Calculated properties

According to r2SCAN, diffusion of the Al self-interstitial along the Σ9 (221)[1-10] symmetric tilt grain boundary in CsCl-type RuAl (remark: not checked against measurements; the defect's lowest form includes an antisite, and might come apart) has a defect formation energy at the boundary minus that of the same defect in bulk RuAl of -5.00 eV.